First-principles data

crystal  symmetry  case  theory  remark  result
tetragonal Se2Sr2Te  I4/mmm  -  PBEsol  -  cell volume per atom 30 Å^3/atom
monoclinic ordered Zr0.5Ti0.5WC2  C2/m  -  BLYP  -  cell volume per atom 11 Å^3/atom
orthorhombic InIr2O7Y  Imma  -  HSE06  -  formation energy -1.6 eV atom⁻¹
Ti5SnGa2O2  Amm2  -  optB88-vdW  doubtful: it includes the strain energy of another functional's geometry  formation energy -1.3 eV atom⁻¹
orthorhombic Ca2EuSn4  Immm  -  MACE-MPA-0 (machine-learned potential)  -  formation energy -0.6 eV atom⁻¹
HfFe2  Fd-3m  on the lattice of HfMo2  r2SCAN-L  -  electronic density of states near the Fermi level (within about 0.2 eV) 0.530 states/eV per atom; electron spin polarization in an energy window around EF -7.33 %; largest single-site spin moment (m_max) 2.578 Bohr magnetons
Sb2SeS2  -  sheet, +3% biaxial strain in its plane  r²SCAN  -  CBM depth below vacuum 4.5 eV
monoclinic Be2PbSe4Zn  Pm  -  PBEsol  -  cell volume per atom 22 Å^3/atom